DFT results

1. Na7CuGa8Si16O48 (C2, #5), (021) slab: DFT (r2SCAN) E_surf 0.9 J/m2
2. Mg3Cu2Al (Fd-3m, #227): DFT (r2SCAN) mass density 3.81 g/cm^3, decomposition energy (negative if stable) -20 meV atom⁻¹, energy of cohesion 2.95 eV per atom, total density of states (TDOS) at E_F 0.24 per eV per atom
3. CuSc4Nb5O20 (P2/c): DFT (r2SCAN) site magnetic moment (max.) 1.03 μ_B, magnetisation μ_0M 0.00 T, min(E_non-FM) − E_FM -10 meV per magnetic atom
4. CaSbBO5 (C2/c, #15): DFT (r2SCAN) formation energy per atom -2.3 eV per atom
5. Bi16HgZr15O56 (P1, #1), non-spin-polarized: DFT (r2SCAN) mass density 7.37 g/cm^3, energy of cohesion 5.66 eV per atom
6. TaW2CoB3 (Cmcm, #63): DFT (r2SCAN) formation energy per atom -0.5 eV per atom
7. KCu6O8 (C2/m, #12): r2SCAN+U+rVV10 site magnetic moment (max.) 0.64 μ_B, magnetisation μ_0M 0.00 T, min(E_non-FM) − E_FM -10 meV per magnetic atom
8. zinc(II) iodide (ZnI2) (P1, #1): hybrid DFT (HSE06) calculated smallest direct gap 3.21 eV, calculated band gap including spin-orbit coupling 2.91 eV; vs experiment: ZnI2 (I41/acd): band gap = 4.75 eV